DFT results

According to DFT-r2SCAN, hexagonal Sc₆CuTeSe [P6̄, no. 174] has a volume of 21 Å³/atom.

According to DFT-r2SCAN, orthorhombic Rh₅NiAl₆ [Cmmm, no. 65] has a volume of 13 Å³/atom.

At the DFT (LDA) level, monoclinic CsTlIn₂Cl₄ [P2/m, no. 10] shows a calculated band gap of 2.0 eV.

At the DFT-r2SCAN level, tetragonal Hf₂MnCdC [P4/mmm, no. 123] (remark: doubtful: a missing or small moment may come from starting with too little spin, or none) shows an energy of formation of -0.3 eV/atom.